Calculated properties

Au$_3$BiSe$_4$ (space group #121) by BEEF-vdW -> E$_{form}$ 0.03 eV atom⁻¹
CdZn$_2$S$_3$ (space group #160) by r²SCAN50 -> computed min. direct gap 5.402 eV